Computed values

Formula	Symmetry	System	Theory	Remark	Result
orthorhombic ordered Ba<sub>0.5</sub>Ca<sub>0.5</sub>Au<sub>5</sub>	Pmmm	neutral vacancy on the gold sublattice (site 2 of 5), 24-atom cell, from the pure elements	r2SCAN meta-GGA	-	formation energy 0.8 eV
orthorhombic SrBaSi<sub>3</sub>	Amm2	-	LAK	doubtful: it includes the strain energy of another functional's geometry	formation energy -0.3 eV per atom
trigonal Li<sub>2</sub>H<sub>6</sub>PtO<sub>6</sub>	P-3	2D slab, 1 layer	TASK	-	electron affinity 0.8 eV
trigonal BiGaCsH	P3m1	(11-20) surface plane, 9.1 Å film	AM05	-	electron affinity 2.2 eV
cubic W<sub>5</sub>V<sub>3</sub>	Im-3m	tin-for-vanadium substitution, 1 in 12	HSE06 hybrid DFT	-	density of states within about 0.4 eV of the Fermi level 0.543 states/eV per atom
MgAgInSe3	Cm	(010) surface, 6.4 Å film	HSE06 hybrid DFT	-	computed band gap 2.3 eV
CuC<sub>4</sub>N<sub>2</sub>H<sub>4</sub>Cl<sub>2</sub>	-	2D slab	WC	-	computed widest gap near the Fermi level 0.551 eV; computed gap between filled and empty levels 0.551 eV
NbRb<sub>2</sub>O<sub>3</sub>F	-	film, in (100) orientation,, about 10 Å thick, with Cs for the outermost Rb	HSE06 hybrid DFT	-	electron affinity 2.7 eV
orthorhombic Ca<sub>2</sub>GeS<sub>4</sub>	Fddd	(010) surface plane, 12.1 Å film	HSE06 hybrid DFT	-	surface energy 0.6 J/m²
Ba2SH2	P-3m1	-	PET-MAD-S 1.6 (machine-learned potential)	-	shear modulus (Hill average) 25.03 GPa; Young's modulus (Hill average) 60.88 GPa; Poisson's ratio (Hill average) 0.216; longitudinal speed of sound in a polycrystal 4.152 km/s; transverse speed of sound in a polycrystal 2.499 km/s; elastic Debye temperature 279.3 K
cubic copper(I) tetracyanoborate (CuBC<sub>4</sub>N<sub>4</sub>)	P-43m	-	B1WC	-	computed widest gap near the Fermi level 4.767 eV; computed gap between filled and empty levels 4.767 eV
Hf5Te4	I4/m	Ru substituting for Hf (12-fold site), 1 in 15	SOGGA	-	density of states within about 0.4 eV of the Fermi level 0.589 states/eV per atom
monoclinic Mg<sub>6</sub>SSe<sub>5</sub>	C2/m	-	HSE06 hybrid DFT	-	lattice constant a 6.629 Å; lattice constant b 11.48 Å; lattice constant c 6.626 Å; density 4.000 g/cm³; mean distance to the nearest neighbour 2.670 Å; β of the conventional cell 109.5 °
RhPd8	I4/mmm	-	r2SCAN meta-GGA	-	density 11.91 g/cm³; mean distance to the nearest neighbour 2.738 Å; lattice constant a 8.265 Å; lattice constant c 3.895 Å; mean distance from Pd to its 12 nearest neighbours 2.756 Å
YMnCo4	F-43m	neutral yttrium antisite on the manganese site, simulation box of 24 atoms	HISS	-	density of states within about 0.4 eV of the Fermi level 0.401 states/eV per atom; spin polarisation near the Fermi level -31.45 %; net spin moment of the cell 35.62 μB; largest spin moment on one atom 4.249 μB
W2B3	Imm2	-	r2SCAN meta-GGA	-	density of states within about 0.2 eV of the Fermi level 0.249 states/eV per atom
trigonal Ga<sub>2</sub>Pd<sub>3</sub>Hf	P-3m1	neutral vacancy on the gallium sublattice (next to 3 Ga, 3 Hf and 8 Pd), 36-atom cell	HSE06 hybrid DFT	-	density of states within about 0.4 eV of the Fermi level 0.337 states/eV per atom
rhombohedral HfCaN<sub>2</sub>	R-3m	-	HSE06 hybrid DFT	-	computed widest gap near the Fermi level 1.455 eV; computed gap between filled and empty levels 1.455 eV
hexagonal Bi<sub>2</sub>PdY<sub>6</sub>	P-62m	(10-10) surface plane, 7.2 Å film	HSE12s	doubtful: it includes the strain energy of another functional's geometry	surface energy 0.8 J/m²
Na3CaYS4	P-43m	-	r2SCAN meta-GGA	-	volume 27 Å³ per atom
tetragonal AuMgCa<sub>2</sub>	P4/mmm	neutral calcium-on-magnesium antisite, 32-atom cell, from the pure elements	DFT (PBEsol)	-	formation energy 0.3 eV
rhombohedral GaZnRu<sub>2</sub>Sc<sub>4</sub>	R-3m	-	r2SCAN meta-GGA	-	lattice constant a 4.607 Å; lattice constant c 22.58 Å
Hf3Co2Cu	P4/mmm	Cd substituting for Cu, 1 in 4	PET-OMat-S (machine-learned potential)	-	substitution energy 0.8 eV
Cs2Ni3S4	Fmmm	neutral S interstitial, 36-atom cell, from the pure elements	DFT-LDA	doubtful: it includes the strain energy of another functional's geometry	formation energy -0.2 eV
triclinic PbK<sub>2</sub>SSe	P-1	neutral sulfur-on-selenium antisite, 30-atom cell, from the pure elements	DFT (PBEsol)	doubtful: it relaxed to a cell whose proportions differ from the given one's by over 8%	formation energy 0.0 eV
tetragonal Ga<sub>7</sub>ZnCa<sub>2</sub>	P-4m2	neutral vacancy on the calcium sublattice, 30-atom cell, from the pure elements	r2SCAN meta-GGA	-	formation energy 2.7 eV
orthorhombic ordered Mg<sub>0.5</sub>Cd<sub>2.5</sub>Ga	Amm2	-	r2SCAN meta-GGA	-	density of states within about 0.4 eV of the Fermi level 0.327 states/eV per atom
rhombohedral CuNiBa<sub>2</sub>	R3m	neutral vacancy on the copper sublattice, 28-atom cell	r2SCAN meta-GGA	-	mean outward shift of the defect site's first shell of neighbours 0.338 Å; largest shift of a host atom 0.338 Å
hexagonal Mo<sub>5</sub>Ta<sub>2</sub>C<sub>3</sub>N<sub>4</sub>	P-6m2	-	DFT (PBEsol)	-	elastic constant C33 804.7 GPa; elastic constant C44 165.2 GPa; Poisson's ratio (Hill average) 0.258
RbAgC2	P4/mmm	-	r2SCAN meta-GGA	-	bulk modulus 29 GPa
ZrPd2Sb	P63/mmc	-	DFT (PBEsol)	-	density of states within about 0.2 eV of the Fermi level 0.630 states/eV per atom
trigonal CdPb<sub>2</sub>STe<sub>2</sub>	P-3m1	(10-10) surface plane, 11.3 Å film	MS1	doubtful: it includes the strain energy of another functional's geometry	surface energy 0.3 J/m²